First-principles data

Calculations on a C atom (bonded to 3 H and N; one of 6 alike) of intact adsorbed ZrCp(NMe2)3 on bare Ru(0001) (coverage 0.99 per nm²) with PBEsol ΔSCF on r²SCAN+rVV10 geometries (remark: not checked against measurements) yield a C 1s binding energy plus the adsorbate-free surface's work function, minus the 1s binding energy of C bonded to 3 H and N in gas-phase ZrCp(NMe2)3 of -0.16 eV.

With PBEsol ΔSCF on r²SCAN+rVV10 geometries, we obtain for a C atom (in C2H4O2; bonded to 3 H and C) of reacted acetic acid (turned into C3H7O2 (with CH3 from the slab, on Si)) on amorphous SiO₂ with 4.1 Si-CH₃ groups/nm² (adsorbed at an areal density of 0.69/nm²) (remark: not checked against measurements; one small patch, and a learned potential made the glass; other products may be lower) a C 1s BE shift (reference: C attached to C and 3 H in AcOH vapor) of -1.99 eV.